Simulation summary

single Cu atom adsorbed on a pseudomorphic Zn single layer on Cu(111) / transition-state theory on RPBE with r2SCAN+rVV10's prefactor (remark: not checked against measurements; the added element's arrangement is assumed; only a scale, as the barrier is under 3 kT) / single-path hopping rate in the most favourable direction at 25 °C: 2.6e+11 s⁻¹ / single-path hopping rate in the most favourable direction at 100 °C: 3.9e+11 s⁻¹ / single-path hopping rate in the most favourable direction at 250 °C: 6.2e+11 s⁻¹ / single-path hopping rate in the most favourable direction at 400 °C: 7.9e+11 s⁻¹
a single Co adatom on Ru(0001) with Ni in a quarter of its top layer / transition-state theory on RPBE with r2SCAN+rVV10's prefactor (remark: not checked against measurements; the added element's arrangement is assumed) / single-path hopping rate in the most favourable direction at 25 °C: 180000 s⁻¹ / single-path hopping rate in the most favourable direction at 100 °C: 5.1e+06 s⁻¹ / single-path hopping rate in the most favourable direction at 250 °C: 2.3e+08 s⁻¹ / single-path hopping rate in the most favourable direction at 400 °C: 1.9e+09 s⁻¹